triclinic CsAu(IO₃)₄ [No. 1], wavelength: 1064 by crystal optics for second-harmonic generation (r2SCAN's bands, shifted to HSE06's gap) => walk-off angle ρ for the best phase-matched direction at 1064 nm 7.5 °, Δn(1064 nm) 0.244, shortest phase-matched second-harmonic wavelength 361 nm